[scalar-relativistic ωB97M-V] free pair of neutral titanium and strontium atoms, lowest electronic state found, relative to the separated-atom limit (remark: not checked against measurements): pair potential V(r) at r = 0.25 Å = 8860.0 eV, pair potential V(r) at r = 0.3 Å = 5835.8 eV, pair potential V(r) at r = 0.35 Å = 4040.7 eV, pair potential V(r) at r = 0.4 Å = 2770.3 eV, pair potential V(r) at r = 0.45 Å = 1964.1 eV, pair potential V(r) at r = 0.5 Å = 1441.4 eV
[scalar-relativistic r²SCAN] free pair of neutral zinc and lanthanum atoms, lowest electronic state found, relative to the separated-atom limit (remark: not checked against measurements): pair potential V(r) at r = 0.3 Å = 9987.4 eV, pair potential V(r) at r = 0.35 Å = 6735.9 eV, pair potential V(r) at r = 0.4 Å = 4687.2 eV, pair potential V(r) at r = 0.45 Å = 3279.0 eV, pair potential V(r) at r = 0.5 Å = 2355.1 eV, pair potential V(r) at r = 0.6 Å = 1309.5 eV
[scalar-relativistic CCSD(T)] free pair of neutral germanium and antimony atoms, lowest electronic state found, relative to the separated-atom limit (remark: not checked against measurements): pair potential V(r) at r = 0.8 Å = 482.4 eV, pair potential V(r) at r = 0.9 Å = 293.5 eV, pair potential V(r) at r = 1 Å = 180.0 eV, pair potential V(r) at r = 1.1 Å = 112.7 eV, pair potential V(r) at r = 1.2 Å = 71.88 eV, pair potential V(r) at r = 1.3 Å = 46.33 eV
[scalar-relativistic MP2] free pair of neutral hydrogen and titanium atoms, lowest electronic state found, relative to the separated-atom limit (remark: not checked against measurements): pair potential V(r) at r = 1.2 Å = 0.907 eV, pair potential V(r) at r = 1.4 Å = -1.003 eV
[scalar-relativistic LDA] free pair of neutral sodium and tungsten atoms, lowest electronic state found, relative to the separated-atom limit (remark: not checked against measurements): pair potential V(r) at r = 0.25 Å = 7751.0 eV, pair potential V(r) at r = 0.3 Å = 4943.1 eV, pair potential V(r) at r = 0.35 Å = 3282.7 eV, pair potential V(r) at r = 0.4 Å = 2272.2 eV, pair potential V(r) at r = 0.45 Å = 1621.5 eV, pair potential V(r) at r = 0.5 Å = 1177.7 eV
[scalar-relativistic LDA] homonuclear pair of neutral scandium atoms in isolation, lowest electronic state found, relative to the separated-atom limit (remark: not checked against measurements): pair potential V(r) at r = 0.2 Å = 8464.2 eV, pair potential V(r) at r = 0.25 Å = 5359.6 eV, pair potential V(r) at r = 0.3 Å = 3519.1 eV, pair potential V(r) at r = 0.35 Å = 2397.3 eV, pair potential V(r) at r = 0.4 Å = 1676.5 eV, pair potential V(r) at r = 0.45 Å = 1207.1 eV
[scalar-relativistic LDA] an isolated pair of neutral H and Te atoms, lowest electronic state found, relative to the separate atoms (remark: not checked against measurements): pair potential V(r) at r = 0.6 Å = 72.41 eV, pair potential V(r) at r = 0.7 Å = 43.98 eV, pair potential V(r) at r = 0.8 Å = 26.47 eV, pair potential V(r) at r = 0.9 Å = 15.23 eV, pair potential V(r) at r = 1 Å = 7.953 eV, pair potential V(r) at r = 1.1 Å = 3.266 eV
[scalar-relativistic ωB97M-V] free pair of neutral tungsten and gold atoms, lowest electronic state found, relative to the separated-atom limit (remark: not checked against measurements; lacks spin-orbit coupling, which matters here): pair potential V(r) at r = 1.1 Å = 192.9 eV, pair potential V(r) at r = 1.2 Å = 121.0 eV, pair potential V(r) at r = 1.3 Å = 76.66 eV, pair potential V(r) at r = 1.4 Å = 48.81 eV, pair potential V(r) at r = 1.5 Å = 30.98 eV, pair potential V(r) at r = 1.6 Å = 19.43 eV
[scalar-relativistic r²SCAN] an isolated pair of neutral Co and Cu atoms, lowest electronic state found, relative to the separate atoms (remark: not checked against measurements; r2SCAN's free Co atom has a configuration that isn't the lowest in CCSD(T)): pair potential V(r) at r = 1.5 Å = 5.419 eV, pair potential V(r) at r = 1.6 Å = 2.415 eV, pair potential V(r) at r = 1.8 Å = -0.643 eV, pair potential V(r) at r = 2 Å = -1.738 eV
[scalar-relativistic LDA] free pair of neutral niobium and xenon atoms, lowest electronic state found, relative to the separated-atom limit (remark: not checked against measurements): pair potential V(r) at r = 2.4 Å = 0.227 eV, pair potential V(r) at r = 2.6 Å = -0.311 eV, pair potential V(r) at r = 2.8 Å = -0.435 eV, pair potential V(r) at r = 3 Å = -0.400 eV
[scalar-relativistic MP2] an isolated pair of neutral Ni and Sb atoms, lowest electronic state found, relative to the separate atoms (remark: not checked against measurements): pair potential V(r) at r = 0.7 Å = 661.4 eV, pair potential V(r) at r = 0.8 Å = 405.2 eV, pair potential V(r) at r = 0.9 Å = 254.9 eV, pair potential V(r) at r = 1 Å = 158.5 eV, pair potential V(r) at r = 1.1 Å = 97.62 eV, pair potential V(r) at r = 1.2 Å = 59.69 eV
[scalar-relativistic ωB97M-V] free pair of neutral calcium and titanium atoms, lowest electronic state found, relative to the separated-atom limit (remark: not checked against measurements): pair potential V(r) at r = 1.1 Å = 53.64 eV, pair potential V(r) at r = 1.2 Å = 36.19 eV, pair potential V(r) at r = 1.3 Å = 24.46 eV, pair potential V(r) at r = 1.4 Å = 16.50 eV, pair potential V(r) at r = 1.5 Å = 11.18 eV, pair potential V(r) at r = 1.6 Å = 7.699 eV
[scalar-relativistic LDA] free pair of neutral beryllium and tin atoms, lowest electronic state found, relative to the separated-atom limit (remark: not checked against measurements): pair potential V(r) at r = 0.4 Å = 808.3 eV, pair potential V(r) at r = 0.45 Å = 597.2 eV, pair potential V(r) at r = 0.5 Å = 454.2 eV, pair potential V(r) at r = 0.6 Å = 271.1 eV, pair potential V(r) at r = 0.7 Å = 162.6 eV, pair potential V(r) at r = 0.8 Å = 99.72 eV
[scalar-relativistic r²SCAN] free pair of neutral lithium and magnesium atoms, lowest electronic state found, relative to the separated-atom limit (remark: not checked against measurements): pair potential V(r) at r = 1.2 Å = 8.722 eV, pair potential V(r) at r = 1.3 Å = 6.796 eV, pair potential V(r) at r = 1.4 Å = 5.364 eV, pair potential V(r) at r = 1.5 Å = 4.248 eV, pair potential V(r) at r = 1.6 Å = 3.354 eV, pair potential V(r) at r = 1.8 Å = 2.047 eV
[scalar-relativistic Hartree-Fock] an isolated pair of neutral He and Al atoms, lowest electronic state found, relative to the separate atoms (remark: not checked against measurements): pair potential V(r) at r = 0.25 Å = 430.0 eV, pair potential V(r) at r = 0.3 Å = 302.1 eV, pair potential V(r) at r = 0.35 Å = 225.1 eV, pair potential V(r) at r = 0.4 Å = 174.7 eV, pair potential V(r) at r = 0.45 Å = 138.0 eV, pair potential V(r) at r = 0.5 Å = 109.1 eV
[scalar-relativistic CCSD(T)] free pair of neutral cesium and mercury atoms, lowest electronic state found, relative to the separated-atom limit (remark: not checked against measurements): pair potential V(r) at r = 0.45 Å = 6479.3 eV, pair potential V(r) at r = 0.5 Å = 4708.3 eV, pair potential V(r) at r = 0.6 Å = 2644.7 eV, pair potential V(r) at r = 0.7 Å = 1539.7 eV, pair potential V(r) at r = 0.8 Å = 941.9 eV, pair potential V(r) at r = 0.9 Å = 593.8 eV
[scalar-relativistic Hartree-Fock] an isolated pair of neutral Ga and Sb atoms, lowest electronic state found, relative to the separate atoms (remark: not checked against measurements): pair potential V(r) at r = 0.3 Å = 9621.0 eV, pair potential V(r) at r = 0.35 Å = 6471.6 eV, pair potential V(r) at r = 0.4 Å = 4566.9 eV, pair potential V(r) at r = 0.45 Å = 3238.2 eV, pair potential V(r) at r = 0.5 Å = 2307.7 eV, pair potential V(r) at r = 0.6 Å = 1268.4 eV
[scalar-relativistic MP2] free pair of neutral silicon and antimony atoms, lowest electronic state found, relative to the separated-atom limit (remark: not checked against measurements): pair potential V(r) at r = 2.2 Å = -2.622 eV
[scalar-relativistic ωB97M-V] free pair of neutral lutetium and hafnium atoms, lowest electronic state found, relative to the separated-atom limit (remark: not checked against measurements): pair potential V(r) at r = 0.4 Å = 9729.4 eV, pair potential V(r) at r = 0.45 Å = 6737.2 eV, pair potential V(r) at r = 0.5 Å = 4776.0 eV, pair potential V(r) at r = 0.6 Å = 2448.1 eV, pair potential V(r) at r = 0.7 Å = 1310.2 eV, pair potential V(r) at r = 0.8 Å = 738.8 eV
[scalar-relativistic ωB97M-V] free pair of neutral carbon and barium atoms, lowest electronic state found, relative to the separated-atom limit (remark: not checked against measurements): pair potential V(r) at r = 0.45 Å = 941.9 eV, pair potential V(r) at r = 0.5 Å = 699.9 eV, pair potential V(r) at r = 0.6 Å = 402.7 eV, pair potential V(r) at r = 0.7 Å = 245.7 eV, pair potential V(r) at r = 0.8 Å = 156.2 eV, pair potential V(r) at r = 0.9 Å = 100.2 eV
[scalar-relativistic LDA] an isolated pair of neutral Ca and Hf atoms, lowest electronic state found, relative to the separate atoms (remark: not checked against measurements; lacks spin-orbit coupling, which matters here): pair potential V(r) at r = 1 Å = 136.6 eV, pair potential V(r) at r = 1.1 Å = 88.36 eV, pair potential V(r) at r = 1.2 Å = 57.46 eV, pair potential V(r) at r = 1.3 Å = 37.66 eV, pair potential V(r) at r = 1.4 Å = 24.64 eV, pair potential V(r) at r = 1.5 Å = 16.01 eV
[scalar-relativistic PBE0] free pair of neutral zirconium and indium atoms, lowest electronic state found, relative to the separated-atom limit (remark: not checked against measurements): pair potential V(r) at r = 0.3 Å = 11459.9 eV, pair potential V(r) at r = 0.35 Å = 7877.0 eV, pair potential V(r) at r = 0.4 Å = 5439.1 eV, pair potential V(r) at r = 0.45 Å = 3858.4 eV, pair potential V(r) at r = 0.5 Å = 2834.9 eV, pair potential V(r) at r = 0.6 Å = 1635.3 eV
[scalar-relativistic Hartree-Fock] an isolated pair of neutral S and Bi atoms, lowest electronic state found, relative to the separate atoms (remark: not checked against measurements; lacks spin-orbit coupling, which matters here): pair potential V(r) at r = 1 Å = 169.0 eV, pair potential V(r) at r = 1.1 Å = 113.4 eV, pair potential V(r) at r = 1.2 Å = 77.04 eV, pair potential V(r) at r = 1.3 Å = 52.29 eV, pair potential V(r) at r = 1.4 Å = 35.02 eV, pair potential V(r) at r = 1.5 Å = 22.90 eV
[scalar-relativistic r²SCAN] free pair of neutral magnesium and nickel atoms, lowest electronic state found, relative to the separated-atom limit (remark: not checked against measurements): pair potential V(r) at r = 1.6 Å = 3.007 eV, pair potential V(r) at r = 1.8 Å = 0.879 eV, pair potential V(r) at r = 2 Å = -0.417 eV, pair potential V(r) at r = 2.2 Å = -0.957 eV